Simulation summary

crystal  symmetry  method  volume [Å^3/atom]
K$_{3}$Cu$_{3}$MnF$_{12}$  P-1  DFT (r2SCAN)  13.7